formula, symmetry, theory, frequency of the strongest Raman-active phonon [cm-1], percentage of the total Raman spectral area in the strongest line, scattering efficiency of the strongest Raman line [×10⁻⁹ per cm per sr], Raman scattering efficiency dS/dΩ summed over all modes [×10⁻⁹ per cm per sr], average electronic dielectric constant
cubic ordered GaAs0.25P0.75, No. 215, r2SCAN meta-GGA, 353, 52, 600, 1200, 9.82
SrAg2GeSeS3, P1, r2SCAN meta-GGA, 361, 26, 1800, 7000, 6.34